Computed values

r2SCAN meta-GGA predicts that an O atom (of a hydroxyl; neighbours Ga at 1.94 Å (which has 4 O), In at 2.29 Å (5 O), In at 2.59 Å (6 O); H at 0.976 Å; 0.98 Å from the defect) at an O vacancy holding two H (charge +2; as one H on metal and a hydroxyl; the missing O was bonded to 2 In, 1 Ga and 1 Zn; nearest metals Ga at 1.9 Å, Zn at 2.1 Å, In at 2.3 Å, In at 2.5 Å and Zn at 3.3 Å) in a-InGaZnO<sub>4</sub> obtained at a quenching rate of 3 K ps⁻¹ (remark: such values missed their lab check; a learned potential made the glass; the sign means little, as η is near 1) has a nuclear quadrupole coupling constant C_Q of ¹⁷O of -5.63 MHz and an electric-field-gradient (EFG) asymmetry η of 0.88.